{"compound": "O vacancy with added H near the amorphous HfO2/amorphous Al2O3 interface", "system": "0.9 Å into the amorphous HfO2 from interface 1", "method": "HISS", "remark": "one site in one model; a metastable level in HSE06; its depth differs with its charge; the same calculation in HSE06 missed its lab check", "(0/-1) charge transition level above the VBM of amorphous HfO2 [eV]": 4.83}